Simulation summary

When Fe incorporated on the Ga sublattice in Nb2GaC MAX phase (25% Fe-doped) is calculated with PBEsol+DMFT, the maximum PM-phase persistent d-shell moment is 0.888 μB and the max. instantaneous d moment is 1.991 μB.